Task: estimate the RPBE on r2SCAN+rVV10 geometries result for a shorted capacitor of polar (Pca21) Hf0.5Zr0.5O2 (001) between O-ended RuO2(100) electrodes (8 cation planes thick, ordered alloy, rutile RuO2 strained to fit the film, abrupt single-domain model, polarization counted from cubic fluorite, with 1 O removed for each outermost cation at its top interface) (remark: not checked against measurements; an electrode reconstructed; an energy is sensitive to spin).
Answer: energy asymmetry between the polar states, E(P_up) − E(P_down) 0.34 J m-2

Q: What does LDA on r2SCAN+rVV10 geometries give for a shorted capacitor of polar (Pca21) ZrO2 (001) between Mo(110) electrodes (8 cation planes thick, bcc Mo strained to fit the film, abrupt single-domain model, polarization counted from cubic fluorite, with 1 O added for each outermost cation at its top interface) (remark: not checked against measurements; an energy is sensitive to the k-mesh)?
A: The energy asymmetry between the polar states, E(P_up) − E(P_down) is -0.34 J m-2.